We ran RPBE//rev-vdW-DF2 on the reaction Al(CH3CH(CH2)CH3)2(Me-amd)* → Al(CH3CH(CH2)CH3)2* + Me-amd* on Al/Cu-terminated η2-CuAl(001) (axes b < c < a) (Me-amd: N,N'-dimethylacetamidinate) (remark: this method puts whole depositions too far uphill) and found that its ΔE of reaction with adsorbates at infinite separation is -0.59 eV.
When the reaction CH3OH* → CH3* + OH* on Ru(0001) precovered with 1.3 dmpd per nm² (1.59 nm² cell, dmpd: 2,4-dimethylpentadienyl) is calculated with RPBE//rev-vdW-DF2 (remark: not checked against measurements), the ΔE of reaction with adsorbates at infinite separation is -0.46 eV.
We ran rev-vdW-DF2 on the reaction CHCCHCHCC* + O* → CCCHCHCC* + OH* on Rh(100) (remark: not checked against measurements) and found that its ΔE of reaction with adsorbates at infinite separation is 0.08 eV.
We ran rev-vdW-DF2 on the reaction NH3* + F* → NH2* + HF* on Ir(211) precovered with 12.8 F per nm² (1.09 nm² cell) (remark: not checked against measurements; the layer rearranges into a higher form than its reference, and a lower one may exist; an adsorbed state may be short-lived) and found that its ΔE of reaction with adsorbates at infinite separation is 0.60 eV.
When the reaction Ge-O + CH3OH → Ge-OCH3 + H-O of one molecule with one Ge-O bond in amorphous GeO2 (at one 1.74 Å bond picked as typical, with the attacked Ge bonded to 4 O, and the leaving O to 2 Ge at an angle of 126° to the bond) is calculated with r2SCAN+rVV10 (remark: this method missed its lab check on reaction energies; a learned potential made the glass), the reaction energy ΔE referenced to the isolated molecule and the bare glass, negative if favorable is 0.32 eV.
We ran rev-vdW-DF2 on the reaction CH3CHCH* → CH3CCH* + H* on Al-terminated NiAl(100) (remark: not checked against measurements) and found that its ΔE of reaction with adsorbates at infinite separation is -0.33 eV.
We ran RPBE//r2SCAN+rVV10 on the reaction Al(CH3)3(g) → Al(CH3)2* + CH3* (dissociative adsorption; the two halves go to the two atoms of one dimer) at whichever two nearby dimer atoms give the lowest path (bare Ge and bare Ge) on adsorbate-free Ge(001)-(2×1) (cell cross-section 2.56 nm² parallel to the surface) (remark: not checked against measurements) and found that its reaction energy from separated reactants to product is -0.76 eV.
When conversion of adsorbed amidine HMe-amd to adsorbed amidinate Me-amd plus adsorbed H on CoSi₂(110), Co/Si-terminated (HMe-amd: N,N'-dimethylacetamidine, Me-amd: N,N'-dimethylacetamidinate) is calculated with rev-vdW-DF2 (remark: not checked against measurements), the ΔE of reaction with adsorbates at infinite separation is -0.25 eV.
We ran rev-vdW-DF2//r2SCAN+rVV10 on the reaction SnH3* + H* → SnH2* + H2(g) (elimination from an adsorbed fragment; the group's H leaves with the other site's H) at two bonded surface atoms (Ge-SnH3 and Ge-H) on otherwise H-covered Si(110) (1.25 nm² cell) (remark: not checked against measurements; the path's product lies well above the lowest) and found that its reaction energy ΔE with the products at infinite separation is 1.12 eV, its reaction energy to the bound products, pre-desorption is 1.04 eV and its volatile by-product desorption energy is 0.08 eV.
When the reaction In-O-H* + SiCl4 → In-O-SiCl3* + HCl (next cycle's ligand exchange; following O-H* + InMe3 → O-InMe2* + CH4 and then O-InMe2* + H2O → O-InMe(OH)* + CH4 and then O-InMe(OH)* + H2O → O-In(OH)2* + CH4; the grafted In is bonded to one O and one OH of the surface) on α-cristobalite SiO2(101) with 4.9 single silanols per nm² (1.63 nm² cell) is calculated with rev-vdW-DF2//r2SCAN+rVV10 (remark: not checked against measurements; other bonds change too; the starting surface has a lower form), the net energy change from isolated reactants to isolated products is -0.42 eV, the energy of reaction with all products still adsorbed, relative to the isolated reactants is -0.88 eV and the volatile by-product desorption energy is 0.46 eV.
When the reaction CH3CCH2* → CH3CCH* + H* on Si/Ti-terminated C54-TiSi2(131) (axes a < b < c) is calculated with optB88-vdW//rev-vdW-DF2 (remark: not checked against measurements), the ΔE of reaction with adsorbates at infinite separation is -0.12 eV.
When the surface dissociation step Hf(NH₂)I₃* + * → Hf(NH)I₃* + H* on Hf/N-terminated HfN(100) is calculated with rev-vdW-DF2 (remark: this method puts whole depositions too far uphill), the ΔE of reaction with adsorbates at infinite separation is -0.27 eV.
When the reaction Ta(NH3)(Cp)* → Ta(Cp)* + NH3* on N-terminated ε-TaN(10-11) is calculated with r2SCAN+rVV10//rev-vdW-DF2 (remark: this method puts whole depositions too far uphill), the ΔE of reaction with adsorbates at infinite separation is -0.54 eV.
When the reaction ScCp3* + H* → ScCp2* + CpH* on Sc/Si-terminated ScSi(010) (axes c < a < b) is calculated with optB88-vdW//rev-vdW-DF2 (remark: this method puts whole depositions too far uphill; an adsorbate's ring lies on the surface, and has nearly left its metal), the ΔE of reaction with adsorbates at infinite separation is -0.02 eV.
When the reaction NH2* → NH* + H* on Si/Ti-terminated Ti5Si3(0001) is calculated with r2SCAN+rVV10//rev-vdW-DF2 (remark: not checked against measurements; run without spin, with rev-vdW-DF2's change with spin added; the program warned about an electronic state), the ΔE of reaction with adsorbates at infinite separation is -1.90 eV.
We ran rev-vdW-DF2 on Mo(CO)₄* → Mo(CO)₃* + CO* on the Mo/Si-terminated tetragonal MoSi₂(110) surface (remark: this method puts whole depositions too far uphill; a ligand is bound by another atom than usual) and found that its ΔE of reaction with adsorbates at infinite separation is -0.03 eV.
We ran r2SCAN+rVV10 on the reaction SiH2Cl* → SiH2* + Cl* (decomposition of an adsorbed fragment; the group's Cl moves to a surface Si atom that is three or more bonds from its site, and its Si atom bonds to a surface Si atom that is two bonds from its site) at the two atoms of one dimer (Si-SiH2Cl and Si-Cl) on otherwise clean Si(001)-2×1, strained by −3.0% in its plane (2.22 nm² cell) (remark: not checked against measurements; a state with two lone dangling bonds may have a lower, spin-polarized form; the reference surface relaxed to a lower form) and found that its reaction energy is -0.53 eV.
We ran rev-vdW-DF2 on the reaction SiH2I2* → SiH2I* + I* on Si-terminated TaSi2(10-12) precovered with 7.9 CH3 per nm² (1.53 nm² cell) (remark: not checked against measurements; the surface itself rearranges; an adsorbed state may be short-lived; it may split as it lands; the layer rearranges into a higher form than its reference, and a lower one may exist; the layer has a lower arrangement that the search missed) and found that its ΔE of reaction with adsorbates at infinite separation is -0.59 eV.
When the reaction Cu(dmap)2* + H* → Cu(dmap)* + Hdmap* on Al/Cu-terminated θ-CuAl2(101) (Hdmap: 1-dimethylamino-2-propanol, dmap: 1-dimethylamino-2-propoxide) is calculated with optB88-vdW//rev-vdW-DF2 (remark: this method puts whole depositions too far uphill; a bond is so stretched that an adsorbate may be little more than its pieces), the ΔE of reaction with adsorbates at infinite separation is -0.35 eV.
We ran rev-vdW-DF2 on the reaction N2H4* → 2 NH2* on Mo(110) precovered with 5.3 Cl per nm² (1.12 nm² cell) (remark: not checked against measurements) and found that its ΔE of reaction with adsorbates at infinite separation is -2.28 eV.
We ran rev-vdW-DF2 on the reaction tmeda* → CH3N(CH3)CH2CH2* + N(CH3)2* on Al-terminated Ni2Al3(10-11) (tmeda: tetramethylethylenediamine) (remark: not checked against measurements) and found that its ΔE of reaction with adsorbates at infinite separation is -1.93 eV.
When the reaction Si-C + HBr → Si-Br + H-C of one molecule with one Si-C bond in Si₄₀C₄₄H₆₀ model of a-SiC:H at 42 at% H (at one 1.88 Å bond picked as typical, with the attacked Si bonded to 3 C and 1 Si, and the leaving C to 2 H and 2 Si at angles of 101°, 113° and 116° to the bond) is calculated with r2SCAN on r2SCAN+rVV10 geometries (remark: the same calculation in r2SCAN+rVV10 missed its lab check on reaction energies; the glass is a bond-switching model), the reaction energy ΔE referenced to the isolated molecule and the bare glass, negative if favorable is 0.62 eV.
When the reaction EtCpH* → (EtCp)* + H* on Al/Ru-terminated RuAl(110) (EtCpH: 1-ethylcyclopentadiene) is calculated with r2SCAN+rVV10//rev-vdW-DF2 (remark: not checked against measurements; the slab's lower magnetic state isn't used), the ΔE of reaction with adsorbates at infinite separation is -0.60 eV.
When Si₃H₈* dissociation to SiH₃SiH₂SiH₂* and H* on the Ni/Si-terminated NiSi(111) surface at a preadsorbed CO coverage of 8.6 nm⁻² (1.16 nm² of surface per periodic cell) is calculated with RPBE//rev-vdW-DF2 (remark: not checked against measurements; the surface itself rearranges; the layer rearranges into a higher form than its reference, and a lower one may exist), the ΔE of reaction with adsorbates at infinite separation is -0.42 eV.